Calculated properties

compound  system  theory  remark  surface stress along the 5.21 Å cell edge (tensile positive) [N/m]  diagonal component of the surface stress tensor perpendicular to the 5.21 Å lattice vector (tension taken as positive) [N/m]  absolute shear surface stress along the 5.21 Å lattice vector [N/m]
a free-standing (100) film of 5 cation layers cut from non-polar orthorhombic (Pbcn) Hf0.5Zr0.5O2  indexed on a 4.9 × 5.7 × 5.2 Å cell, Hf and Zr in alternate planes, bare  r²SCAN+rVV10  not checked against measurements  -3.68  -0.62  0.00